First-principles data

crystal & symmetry & case & theory & cleavage energy [J m-2] \\
\hline
HfPt$_3$S$_8$ & C2/m & freestanding sheet, 2L & r²SCAN+D3(BJ) & 0.35 \\
Mn$_2$SnS$_6$ & C2/m & freestanding sheet, 2L & r²SCAN+rVV10 & 0.31 \\